Calculated properties

We ran AM05 on Ti2CrCoPt2Al2 (Pmmm) (+1.5% uniaxial strain along [100]) and found that its total magnetic moment per atom is 0.05 μB per atom.

When Mn5Ni (P-62m) is calculated with AM05+SOC, the density of states within about 0.2 eV of the Fermi energy is 1.310 states/eV per atom.

When CsRbSnI6 (P42/mmc) is calculated with DFT-PBEsol, the largest normal-mode wavenumber at the simulation cell's Brillouin-zone center is 159.1 cm^-1 and the E − E(F-43m ordering) is -0.243 meV per atom.

When Rb2TeCl4Br2 (I4/mmm) is calculated with PET-OMAD-S (machine-learned potential), the E_f is -1.27 eV atom⁻¹.